First-principles data

| formula | symmetry | system | method | result |
|---|---|---|---|---|
| Zn6S2Te3Se | P1 | - | r2SCAN | calculated band gap 1.73 eV |
| Mo4NbN4 | I4/m | - | MACE-MPA-0 (machine-learned potential) | volume 11.1 Å³/atom |
| lead oxalate | C2/c | -0.8% equibiaxial strain in (010) | HSE06 | calculated smallest direct gap 4.216 eV |
| Y2Pt | Pnma | - | PBEsol | density of states within about 0.4 eV of the Fermi level 0.926 states/eV per atom |
| Pt7Ni4 | P-1 | +2% equibiaxial strain in (010) | MEAM (force field) | energy relative to the unstrained cell 9.348 meV/atom; mean in-plane stress, positive in tension 5.338 GPa |
| C23H12F3NO6S4 | P-1 | - | HSE06+D3(BJ) | calculated band gap 1.80 eV |
| Mo4ZrSTe9 | Cm | - | rVV10 | density of states within about 0.4 eV of the Fermi level 0.414 states/eV per atom |
| La4PdO7 | C2/m | +0.5% [001] uniaxial strain | r2SCAN | energy relative to the unstrained cell 0.102 meV/atom; uniaxial stress, positive in tension 0.592 GPa |